VIr/β-Ga2O3(001) Schottky contact by r²SCAN with HSE06 band edges (remark: this method failed its lab check) → Φ_Bn -0.05 eV, Φ_Bp 4.24 eV
HfNi2Ga/O-terminated diamond(100) Schottky contact by r²SCAN with HSE06 band edges (remark: this method failed its lab check) → Φ_Bn 2.96 eV, Φ_Bp 2.34 eV
tetragonal Zr9S2(001)/cubic MgS(100) stack by r²SCAN+rVV10 with HSE06 band edges (remark: this method failed a lab check: a barrier's change between two metals on one substrate) → Φ_Bn 0.87 eV, Φ_Bp 2.97 eV
TiS3 monolayer supported on Ta2Se by r²SCAN+rVV10 with HSE06 band edges (remark: this method failed a lab check: a barrier's change between two contacts, against spectra) → Φ_Bn 0.235 eV, Φ_Bp 0.88 eV
cubic HoAs(100)/monoclinic AlGa3N4(010) [wurtzite (11-20)] stack by r²SCAN+rVV10 with HSE06 band edges (remark: this method failed a lab check: a barrier's change between two metals on one substrate; 4f levels left out) → Φ_Bn 1.47 eV, Φ_Bp 2.26 eV
Ti2Cu3/InGaP2(110) Schottky contact by r²SCAN with HSE06 band edges (remark: this method failed its lab check) → Φ_Bn 0.84 eV, Φ_Bp 0.89 eV
amorphous Al0.8P0.2O1.7 on top of Ge7Sn by r²SCAN with hybrid band edges (remark: a learned potential made the glass; this method failed its lab check) → conduction band step from Ge7Sn to Al0.8P0.2O1.7 3.689 eV, valence band step from Al0.8P0.2O1.7 to Ge7Sn 4.407 eV
interface between K(110) and layered boron nitride-type BN(0001) by r²SCAN+rVV10 with HSE06 band edges → Φ_Bn 1.17 eV
cubic ScSe(100)/orthorhombic PbZrO3(001) stack by r²SCAN+rVV10 with HSE06 band edges (remark: this method failed a lab check: a barrier's change between two metals on one substrate) → Φ_Bn -0.05 eV, Φ_Bp 3.58 eV
LaGa2/c-BN(110) Schottky contact by r²SCAN with HSE06 band edges (remark: this method failed its lab check) → Φ_Bn 1.96 eV, Φ_Bp 3.82 eV
VB2/ZnSe(001) Schottky contact by r²SCAN with HSE06 band edges (remark: this method failed its lab check) → Φ_Bn 1.10 eV, Φ_Bp 1.19 eV
hexagonal NiSb(10-10)/hexagonal BeO(10-10) stack by r²SCAN+rVV10 with HSE06 band edges (remark: this method failed a lab check: a barrier's change between two metals on one substrate) → Φ_Bn 5.80 eV, Φ_Bp 3.80 eV